DFT results

According to r2SCAN meta-GGA, ReN2 (space group P21/c, monoclinic) has a density of 11.79 g cm⁻³, an atomization energy per atom of 4.96 eV atom⁻¹ and a DOS at the Fermi level of 0.099 per eV per atom. According to r2SCAN meta-GGA, Li2GeSe3 (space group Cmc21) has a density of 3.70 g cm⁻³, a formation energy with respect to competing phases of 15 meV atom⁻¹ and an atomization energy per atom of 3.33 eV atom⁻¹. According to r2SCAN meta-GGA, Y4LaSrO8 (space group Pmn21, orthorhombic) has a density of 5.77 g cm⁻³, a formation energy with respect to competing phases of 52 meV atom⁻¹, an atomization energy per atom of 6.80 eV atom⁻¹ and a DOS at the Fermi level of 0.11 per eV per atom. At the r2SCAN meta-GGA level, HfCs2O3 (space group Cmcm, orthorhombic) shows a density of 6.33 g cm⁻³, a formation energy with respect to competing phases of -71 meV atom⁻¹ and an atomization energy per atom of 5.40 eV atom⁻¹. According to r2SCAN+U, Al2FeO4 (space group I41/amd, tetragonal) has a density of 4.26 g cm⁻³ and a formation energy with respect to competing phases of -8 meV atom⁻¹. When Al2FeO4 (hercynite, Fd-3m) is measured, the density is 4.3 g/cm³. According to r2SCAN meta-GGA, Pt23OsCo24 (space group Cm, monoclinic) has a density of 15.80 g cm⁻³ and a DOS at the Fermi level of 0.65 per eV per atom. According to r2SCAN meta-GGA, tetragonal MoBaO4 has a density of 4.91 g cm⁻³, a formation energy with respect to competing phases of -116 meV atom⁻¹ and an atomization energy per atom of 5.93 eV atom⁻¹. In experiments on it, the density is 4.975 g/cm³ (298 K). At the r2SCAN meta-GGA level, VTiC2 (space group R-3m, rhombohedral) shows a density of 5.39 g cm⁻³, a formation energy with respect to competing phases of 25 meV atom⁻¹, an atomization energy per atom of 6.91 eV atom⁻¹ and a DOS at the Fermi level of 0.40 per eV per atom. At the r2SCAN meta-GGA level, Nb15VMn15Be (space group R3m) shows a density of 8.42 g cm⁻³, a formation energy with respect to competing phases of 81 meV atom⁻¹, an atomization energy per atom of 4.75 eV atom⁻¹ and a DOS at the Fermi level of 0.40 per eV per atom. At the r2SCAN meta-GGA level, NiPd3S4 (space group P42/m) shows a density of 6.28 g cm⁻³, a formation energy with respect to competing phases of -10 meV atom⁻¹ and an atomization energy per atom of 4.08 eV atom⁻¹. At the r2SCAN+rVV10 level, Pd2Y2O7 (space group Fd-3m, cubic) shows a density of 6.45 g cm⁻³, a formation energy with respect to competing phases of -116 meV atom⁻¹ and an atomization energy per atom of 5.62 eV atom⁻¹. According to r2SCAN+rVV10, GaGeO6As (space group C2, monoclinic) has a density of 4.03 g cm⁻³, a formation energy with respect to competing phases of 121 meV atom⁻¹ and an atomization energy per atom of 4.68 eV atom⁻¹. According to r2SCAN meta-GGA, AuCu3-type In3Y (space group Pm-3m, cubic) has a density of 7.33 g cm⁻³, a formation energy with respect to competing phases of -96 meV atom⁻¹, an atomization energy per atom of 3.36 eV atom⁻¹ and a DOS at the Fermi level of 0.49 per eV per atom. According to r2SCAN meta-GGA, BiCuO2 (space group P21/m) has a density of 7.83 g cm⁻³, a formation energy with respect to competing phases of 49 meV atom⁻¹ and an atomization energy per atom of 3.93 eV atom⁻¹. According to r2SCAN meta-GGA, NbRu2O6 (space group Pmmn, orthorhombic) has a density of 6.57 g cm⁻³, a formation energy with respect to competing phases of 41 meV atom⁻¹, an atomization energy per atom of 5.79 eV atom⁻¹ and a DOS at the Fermi level of 0.27 per eV per atom. According to r2SCAN meta-GGA, WIr8Tl (space group Cmmm) has a density of 19.47 g cm⁻³, an atomization energy per atom of 6.74 eV atom⁻¹ and a DOS at the Fermi level of 0.636 per eV per atom. At the r2SCAN meta-GGA level, LiBC (space group P-6m2, hexagonal) shows a density of 2.15 g cm⁻³, a formation energy with respect to competing phases of 18 meV atom⁻¹, an atomization energy per atom of 5.55 eV atom⁻¹ and a DOS at the Fermi level of 0.04 per eV per atom. According to r2SCAN+rVV10, CoLiP (space group P-62m, hexagonal) has a density of 4.75 g cm⁻³, a formation energy with respect to competing phases of 117 meV atom⁻¹, an atomization energy per atom of 3.93 eV atom⁻¹ and a DOS at the Fermi level of 0.42 per eV per atom. At the r2SCAN+rVV10 level, Ti5Bi2O13 (space group P-1, triclinic) shows a density of 5.98 g cm⁻³, a formation energy with respect to competing phases of 3 meV atom⁻¹ and an atomization energy per atom of 6.21 eV atom⁻¹. According to r2SCAN+rVV10, ScHfP2 (space group I41/amd) has a density of 6.56 g cm⁻³, a formation energy with respect to competing phases of 10 meV atom⁻¹, an atomization energy per atom of 6.09 eV atom⁻¹ and a DOS at the Fermi level of 0.34 per eV per atom. According to r2SCAN meta-GGA, CaPt2Al2 (space group I4/mmm) has a density of 8.59 g cm⁻³, a formation energy with respect to competing phases of -23 meV atom⁻¹, an atomization energy per atom of 5.23 eV atom⁻¹ and a DOS at the Fermi level of 0.39 per eV per atom. At the r2SCAN meta-GGA level, Al2MgO4 spinel shows a density of 3.58 g cm⁻³ and an atomization energy per atom of 6.15 eV atom⁻¹. Experimentally, it has a density of 3581 kg/m³ (spinel) and a cohesive energy of 6.101 eV per atom. According to r2SCAN meta-GGA, Sc3C2 (space group Fddd) has a density of 3.32 g cm⁻³, a formation energy with respect to competing phases of 14 meV atom⁻¹, an atomization energy per atom of 6.07 eV atom⁻¹ and a DOS at the Fermi level of 0.03 per eV per atom. According to r2SCAN meta-GGA, Nb2Se (space group C2/m, monoclinic) has a density of 7.73 g cm⁻³, a formation energy with respect to competing phases of -20 meV atom⁻¹, an atomization energy per atom of 5.75 eV atom⁻¹ and a DOS at the Fermi level of 0.47 per eV per atom.